ωB97M-V//r²SCAN+rVV10 predicts that the reaction O-H* + Ru(tmm)(CO)3 → O-Ru(CO)3(tmm·H)* (Ru(tmm)(CO)3 = tricarbonyl(trimethylenemethane)ruthenium) at a full inhibitor layer of (dimethylamino)trimethylsilane (bound by SiMe3(NMe2) + H* → SiC3H9* + C2H7N; 3.0 per nm²), less one molecule per cell, on hydroxylated ZrO2(-111) in the monoclinic phase, with 4.5 bridging OH/nm² (slab cell with a surface area of 1.33 nm²) (remark: not checked against measurements) has an ETS − E(separated reactants) of 0.61 eV, a ΔE‡ (from the adsorbed state) of 1.47 eV, a TS energy on the inhibited surface relative to that on the uninhibited surface, each at its best site of 0.17 eV and a reaction energy from the separated reactants to the adsorbed products of -0.05 eV. LAK on r²SCAN geometries predicts that the nearest metal to an H on metal at interstitial H (charge -1) in amorphous In-Ga-Zn-O (In:Ga:Zn = 1:3:2) (remark: such values missed their lab check; a learned potential made the glass; some sites aren't minima in HSE06; some sites include a lasting rearrangement of the glass; most sites probably have a lower form) has a zinc-67 quadrupolar coupling magnitude C_Q averaged across 10 sites where the atom is zinc of 23.1 MHz, a smallest absolute ⁶⁷Zn NQCC (C_Q) of 10 sites with Zn in that position of 6.3 MHz, a maximum magnitude of the ⁶⁷Zn quadrupolar coupling constant C_Q over 10 sites where that atom is Zn of 35.5 MHz and a standard deviation (1σ) of the magnitude of the ⁶⁷Zn quadrupolar coupling constant C_Q over 10 Zn sites of 8.2 MHz. ωB97X-D3(BJ) gives gaseous InMe(NHtBu)⁻ (singlet, anion of: (tert-butylamido)(methyl)indium) an In Hirshfeld charge of -0.10 e, a q_Hirshfeld(CH₃) of -0.42 e and a Hirshfeld charge on the tert-butylamido ligand of -0.49 e. transition-state theory on rev-vdW-DF2//r²SCAN+rVV10 predicts that the reaction O-H* + Hf(OiPr)4 → O-Hf(OiPr)3* + iPrOH (Hf(OiPr)4 = tetraisopropoxohafnium) on wurtzite CoO(0001) with 5.7 bridging OH per nm² (a model of native cobalt oxide) (surface cell area 1.40 nm², p = 10 Pa) (remark: this method missed its lab check on sticking probabilities; includes a rearrangement of the surface; this method nearly closes the oxide's gap) has a log10(net TOF / s⁻¹) at 150 °C, without competing reactions of 4.1, a log10(net TOF / s⁻¹) at 250 °C, without competing reactions of 4.1, a log10(net TOF / s⁻¹) at 350 °C, without competing reactions of 4.0 and a log10(net TOF / s⁻¹) at 450 °C, without competing reactions of 4.0. r2SCAN predicts that an O atom (bonded to 3 Ga at 1.82 to 1.92 Å) in a-In-Ga-O (cation ratio In:Ga = 1:5) (defect-free, melt-quenched sample 1) (remark: such values missed their lab check; a learned potential made the glass) has a ¹⁷O QCC (C_Q) of 5.55 MHz and an EFG tensor asymmetry of 0.22. scalar-relativistic Hartree-Fock gives an isolated pair of neutral Ar and Cs atoms (lowest electronic state found, relative to the separate atoms) (remark: not checked against measurements) an E_int at R = 1.2 Å of 100.6 eV, an E_int at R = 1.3 Å of 72.79 eV, an E_int at R = 1.4 Å of 53.58 eV, an E_int at R = 1.5 Å of 39.65 eV, an E_int at R = 1.6 Å of 29.59 eV and an E_int at R = 1.8 Å of 16.65 eV. LDA on r²SCAN+rVV10 geometries gives a free-standing (011) slab of polar orthorhombic (Pca21) Hf0.5Zr0.5O2 with 8 cation layers (polarization along the c axis, alternating Hf/Zr layers, per 37 Å² surface cell: 3 adsorbed H2O per side, 1 H⁺ moved from the positive to the negative side) (remark: not checked against measurements) a surface energy γ (mean of both faces, relative to the crystal and free H2O at 0 K) of -0.5 J m-2, a total energy referenced to the bulk monoclinic (P21/c) crystal and isolated H2O molecules at T = 0 K of -88.8 meV per cation and a parent bulk phase energy with the monoclinic (P21/c) bulk set to zero of 43.3 meV per cation. r2SCAN gives Si substituting for Al at the Σ3 (111)[1-10] symmetric tilt grain boundary in RhAl with the CsCl structure (area per solute atom of 0.61 nm²) (remark: not checked against measurements) a segregation energy at the most stable site, relative to a substitutional site in bulk RhAl (negative = favorable segregation) of -0.67 eV.